DFT results

At the r²SCAN on HSE06 geometries level, an yttrium–carbon defect pair (Y$_{\mathrm{Hf}}$–C$_{\mathrm{O}}$) in monoclinic HfO$_2$ [P2$_1$/c] (charge +2, spin 1/2, on the O site with 3 Hf at a mean 2.08 Å, about C1 symmetry, nucleus: O with 4 Hf at 2.12 to 2.28 Å, 2.56 Å from the atom with the most spin) (remark: in a test radical the isotropic part was over 25% off the all-electron value) shows an a$_{iso}$(¹⁷O) of -11.1 MHz and an A$_{dip}$(¹⁷O) (A∥ = A$_{iso}$ + 2A_dip) of -2.87 MHz.